DFT results

Experiment gives MoC (phase not stated) a band gap of 0 eV (a metal, no gap). We ran DFT-PBEsol on cubic molybdenum monocarbide [F$\bar{4}$3m] and found that its calculated band gap is 0.00 eV.

When InN (P63mc) is measured, the electron affinity is 5.7 eV. When indium nitride (10$\bar{1}$0) (film thickness 9.3 Å) is calculated with PW91, the electron affinity is 4.81 eV.

We ran rev-vdW-DF2 on a tin dopant on a platinum site in trigonal PtSSe [P3m1] (1/9 substitution) and found that its lattice constant a is 3.677 Å, its lattice constant c is 5.251 Å, its mean distance from the doped site to its 6 nearest neighbours is 2.622 Å and its change in volume per atom is 6.544 %.

When the neutral oxygen vacancy (site 5 of 6) in orthorhombic HfZr$_3$O$_8$ [Amm2] (24 atoms per supercell, pure elements as reference) is calculated with RPBE (remark: doubtful: it includes the strain energy of another functional's geometry), the formation energy is 5.66 eV.

When GaAl4As5 [Cm] is calculated with DFT-r2SCAN, the lattice constant a is 13.31 Å, the lattice constant b is 4.016 Å, the lattice constant c is 9.828 Å, the density is 4.014 g/cm³, the mean distance to the nearest neighbour is 2.456 Å and the β of the conventional cell is 119.5 °.

We ran PBE+D3 on a sheet of monoclinic BiSb$_3$Te$_6$ [Cm] (2-layer slab) and found that its ionization potential is 4.73 eV.

We ran DFT-PBEsol on orthorhombic TaNbO$_5$ (100) [Pmn2$_1$] (film thickness 7.7 Å) (remark: doubtful: it includes the strain energy of another functional's geometry) and found that its surface energy is 0.78 J/m2.

When rhombohedral Al$_5$P$_3$N$_2$ (11$\bar{2}$0) [R3m] (film thickness 7.2 Å) is calculated with DFT-PBEsol, the electron affinity is 3.82 eV.

When an arsenic dopant on a silicon site (next to 2 Ge, 2 Si and 8 Ti) in orthorhombic Ti$_4$Si$_3$Ge [Fmmm] (dopant: As, 16.7%) is calculated with DFT-r2SCAN, the lattice constant a is 7.276 Å, the lattice constant b is 7.369 Å, the lattice constant c is 9.114 Å, the mean distance from the doped site to its 12 nearest neighbours is 2.868 Å and the change in volume per atom is 3.233 %.

When the (110) surface of GaAs (F-43m) is measured, the electron affinity is 4.07 eV (single crystal, (110) face, photoelectric threshold minus gap). We ran DFT-PBE on gallium arsenide (110) (film thickness 10.0 Å) and found that its electron affinity is 4.03 eV.

We ran DFT-PBE on the (010) surface of ZrRuSi2 [Pmc21] (7.1 Å film) and found that its work function is 2.92 eV.

When Br substituting for S in Pb4SSe2Te [Pmmm] (1 in 4) is calculated with DFT-r2SCAN (remark: doubtful), the substitution energy is 0.14 eV.

We ran MACE-MPA-0 (machine-learned potential) on the neutral germanium vacancy (site 3 of 5) in trigonal germanium carbide [P3m1] (30-atom supercell, C-rich conditions) and found that its formation energy is 5.34 eV.

We ran rev-vdW-DF2 on a sheet of orthorhombic boron nitride [Fmm2] (2-layer slab) and found that its mean distance to the nearest neighbour is 1.450 Å, its height between the outermost atoms is 3.340 Å and its mean spacing of the layers is 3.340 Å.

We ran DFT-PBE on an arsenic dopant on a tellurium site (site 4 of 5) in monoclinic Cd$_3$Hg$_2$Te$_5$ [Cm] (1/15 substitution) and found that its lattice constant a is 8.085 Å, its lattice constant b is 4.667 Å, its lattice constant c is 19.21 Å, its mean distance from the doped site to its 4 nearest neighbours is 2.625 Å and its change in volume per atom is -1.929 %.

We ran DFT-PBE on ScGaO3 [C2/m] and found that its calculated band gap is 3.50 eV.